compound	space group	theory	formation enthalpy [eV/atom]
orthorhombic TlCaI3	Imma, no. 74	HSEsol	-1.31